Calculated properties

When Li4Fe3Cr3Sb2O16 (Cm) is calculated with r²SCAN+U (remark: the magnetic order is undecided), the magnetization M is 0.3 μB per atom.
We ran r²SCAN+rVV10 on KCaCl3 (Pm-3m) and found that its magnetization M is 0.0 μB per atom.
We ran r²SCAN on Ba3SrI8 (#6) and found that its magnetization M is 0.0 μB per atom.
When TiTa2B4 (#71) is calculated with r²SCAN, the magnetization M is 0.0 μB per atom.
We ran r²SCAN on RbB6 (Pm-3m) and found that its magnetization M is 0.0 μB per atom.
We ran r²SCAN on Sr4Nb5O15 (#12) and found that its magnetization M is 0.0 μB per atom.
When Ti2MoGe2 (#127) is calculated with r²SCAN, the magnetization M is 0.0 μB per atom.
We ran r²SCAN on K2PtCl6-type K2SiH6 and found that its magnetization M is 0.0 μB per atom.
We ran r²SCAN+rVV10 on Hg2Cd2ZnTe5 (#119) and found that its magnetization M is 0.0 μB per atom.
We ran r²SCAN on HfNi2B2 (#139) and found that its magnetization M is 0.0 μB per atom.
When GaAl2N3 (#36) is calculated with r²SCAN, the magnetization M is 0.0 μB per atom.
We ran r²SCAN+rVV10 on CsSc(SeO4)2 (P-3) and found that its magnetization M is 0.0 μB per atom.